Calculated properties

cubic CuGaIn$_4$S$_8$ in F$\bar{4}$3m by LDA (remark: without LO-TO splitting) → highest optical phonon frequency at Γ 375 cm⁻¹